We ran r²SCAN on a free-standing 2D crystal of SnVSe4 and found that its density of states within about 0.2 eV of the Fermi energy is 0.359 states/eV per atom.
When Sn4ZnSe5 (I4/mmm) is calculated with GGA-PBEsol (remark: doubtful), the density of states within about 0.2 eV of the Fermi energy is 0.089 states/eV per atom.
We ran rev-vdW-DF2 on OsHf (Pm-3m, #221) ((111) plane strained biaxially by +1%) and found that its density of states within about 0.2 eV of the Fermi energy is 0.139 states/eV per atom, its strain energy is 4.245 meV atom⁻¹ and its average of the two in-plane principal stresses (tension taken as positive) is 4.025 GPa.
When Mo3Nb3Ti2 (Pmm2, #25) ((010) plane strained biaxially by +1.2%) is calculated with r2SCAN+rVV10, the density of states within about 0.2 eV of the Fermi energy is 1.215 states/eV per atom.
We ran GGA-PBE on Ga2Fe (P4/mmm, #123) (at the lattice parameters of FeSi2) and found that its density of states within about 0.2 eV of the Fermi energy is 0.657 states/eV per atom, its mean magnitude of the group velocity on the Fermi surface is 3.300 10⁵ m/s, its spin polarization P close to the Fermi level is -31.81 % and its highest spin magnetic moment among all atomic sites is 0.517 Bohr magnetons.
We ran RPBE on InCo3N (Pm-3m, #221) (+2% strain along [111], no Poisson relaxation) and found that its density of states within about 0.2 eV of the Fermi energy is 0.557 states/eV per atom, its spin polarization P close to the Fermi level is -50.01 %, its highest spin magnetic moment among all atomic sites is 1.027 Bohr magnetons, its strain energy is 3.991 meV atom⁻¹ and its uniaxial stress (tension positive) is 5.576 GPa.
When zinc-blende TaC (under +2.25% shear between [001] and [110]) is calculated with GGA-PBEsol, the density of states within about 0.2 eV of the Fermi energy is 0.361 states/eV per atom, the mean magnitude of the group velocity on the Fermi surface is 6.918 10⁵ m/s, the strain energy is 1.910 meV atom⁻¹ and the tangential stress is 1.980 GPa.
When Co2MoTa (Cmmm, #65) (under +2.4% shear between [001] and [100]) is calculated with revTPSS (remark: doubtful: the k-mesh, or the interpolation on it, may be too coarse), the density of states within about 0.2 eV of the Fermi energy is 0.906 states/eV per atom and the mean magnitude of the group velocity on the Fermi surface is 4.052 10⁵ m/s.
When hexagonal close-packed Zn is calculated with GGA-PBEsol, the density of states within about 0.2 eV of the Fermi energy is 0.187 states/eV per atom.
We ran GGA-PBEsol on MoW5 (Cmmm, #65) (-3% axial strain in the [100] direction) (remark: doubtful: the k-mesh, or the interpolation on it, may be too coarse) and found that its density of states within about 0.2 eV of the Fermi energy is 0.520 states/eV per atom.
We ran SCAN on PdGe (P6_3/mmc, #194) (B4-type starting model) (remark: doubtful) and found that its density of states within about 0.2 eV of the Fermi energy is 0.575 states/eV per atom and its mean magnitude of the group velocity on the Fermi surface is 6.601 10⁵ m/s.
When GeBiAsTe4 (I-4m2, #119) (at the lattice parameters of GeBiSbTe4) is calculated with GGA-PBEsol (remark: doubtful), the density of states within about 0.2 eV of the Fermi energy is 0.361 states/eV per atom.
When ZrPt (Cmcm) is calculated with GGA-PBE, the density of states within about 0.2 eV of the Fermi energy is 0.464 states/eV per atom and the mean magnitude of the group velocity on the Fermi surface is 4.242 10⁵ m/s.
We ran DFT-LDA on WMoN2 (Pmm2) (-1.5% uniaxial strain along [100]) and found that its density of states within about 0.2 eV of the Fermi energy is 0.498 states/eV per atom, its mean magnitude of the group velocity on the Fermi surface is 5.747 10⁵ m/s, its strain energy is 4.329 meV atom⁻¹ and its uniaxial stress (tension positive) is -9.341 GPa.
We ran GGA-PBEsol on TiTaO4 (Cmmm) (on the lattice of TiVO4) and found that its density of states within about 0.2 eV of the Fermi energy is 0.511 states/eV per atom.
When Pt2Co2Fe (I4/mmm, #139) (at the lattice parameters of FeCo2Ni2) is calculated with TPSS, the density of states within about 0.2 eV of the Fermi energy is 1.197 states/eV per atom, the spin polarization P close to the Fermi level is -23.38 % and the highest spin magnetic moment among all atomic sites is 2.323 Bohr magnetons.
We ran r²SCAN on InBP2 (R3m, #160) ((0001) plane strained biaxially by -1.2%) and found that its density of states within about 0.2 eV of the Fermi energy is 0.083 states/eV per atom.
When B11 CuTi (pressure: 2 GPa) is calculated with rev-vdW-DF2, the density of states within about 0.2 eV of the Fermi energy is 0.609 states/eV per atom and the mean magnitude of the group velocity on the Fermi surface is 3.771 10⁵ m/s.
We ran WC on Cu3Au-type Pt3V ((111) plane strained biaxially by -1%) and found that its density of states within about 0.2 eV of the Fermi energy is 1.111 states/eV per atom, its spin polarization P close to the Fermi level is 72.42 % and its highest spin magnetic moment among all atomic sites is 1.411 Bohr magnetons. Experimentally, unstrained Pt3V (phase not stated) has an ordered moment of 1 μB (for V, 1.7 K, atomically ordered).
When MoWVSi6 (Fmm2, #42) is calculated with r²SCAN, the density of states within about 0.2 eV of the Fermi energy is 0.316 states/eV per atom.
When AgPO3 (R-3c, #167) is calculated with r2SCAN+rVV10 (remark: doubtful), the density of states within about 0.2 eV of the Fermi energy is 0.161 states/eV per atom.
When NiFeBP (Pm, #6) is calculated with GGA-PBE, the density of states within about 0.2 eV of the Fermi energy is 0.570 states/eV per atom.
When SnAuNi2 (Cmcm, #63) ((001) plane strained biaxially by +2.4%) is calculated with GGA-PBEsol, the density of states within about 0.2 eV of the Fermi energy is 0.557 states/eV per atom, the strain energy is 10.38 meV atom⁻¹ and the average of the two in-plane principal stresses (tension taken as positive) is 4.631 GPa.
When ZrTi3Si2Ge2 (Pm) (-1.5% biaxial strain in the (001) plane, other dimensions held) is calculated with GGA-PBE, the density of states within about 0.2 eV of the Fermi energy is 0.375 states/eV per atom.
When GaNi2As (Pmn2_1, #31) (+1% axial strain in the [010] direction) is calculated with DFT-LDA, the density of states within about 0.2 eV of the Fermi energy is 0.398 states/eV per atom.
When gray antimony (Sb) is calculated with r²SCAN (remark: doubtful), the density of states within about 0.2 eV of the Fermi energy is 0.053 states/eV per atom and the energy relative to the Pm-3m phase is -78.09 meV atom⁻¹.
We ran DFT-LDA on FeMgO2 (R-3m, #166) (+3% strain along [1-100], no Poisson relaxation) and found that its density of states within about 0.2 eV of the Fermi energy is 0.467 states/eV per atom, its mean magnitude of the group velocity on the Fermi surface is 1.885 10⁵ m/s, its spin polarization P close to the Fermi level is -99.99 % and its highest spin magnetic moment among all atomic sites is 3.655 Bohr magnetons.
We ran RPBE on MnS2 (Pnnm, #58) and found that its density of states within about 0.2 eV of the Fermi energy is 0.286 states/eV per atom and its highest spin magnetic moment among all atomic sites is 1.285 Bohr magnetons. Experimentally, MnS2 (Pa-3) has an ordered moment of 5 μB (for Mn, 4.2 K).
When NiMnCo2Fe2 (P4/mmm, #123) (at the lattice parameters of Fe2Co2PtNi) is calculated with GGA-PBEsol, the density of states within about 0.2 eV of the Fermi energy is 0.929 states/eV per atom, the spin polarization P close to the Fermi level is -58.76 % and the highest spin magnetic moment among all atomic sites is 3.255 Bohr magnetons.
When PtMoSe2Te2 (P3m1, #156) is calculated with rev-vdW-DF2 (remark: doubtful), the density of states within about 0.2 eV of the Fermi energy is 0.333 states/eV per atom.
When Sn2Au (I4/mmm, #139) is calculated with RPBE, the density of states within about 0.2 eV of the Fermi energy is 0.367 states/eV per atom and the mean magnitude of the group velocity on the Fermi surface is 9.544 10⁵ m/s.
We ran GGA-PBE on ReTiGe (P-62m, #189) (+2% axial strain in the [11-20] direction) (remark: doubtful: the k-mesh, or the interpolation on it, may be too coarse) and found that its density of states within about 0.2 eV of the Fermi energy is 0.238 states/eV per atom.